Computed values

According to PET-MAD (a learned potential), Si migration along the Si³⁺–O–Si⁴⁺ path at the Si(001)/SiO2 interface at +4.0% strain (model B, crossing 1, ∠Si–O–Si = 123°) has an E_f (relative to the atom in c-Si) of 2.55 eV and a reaction energy ΔE for the diffusion step of 0.180 eV.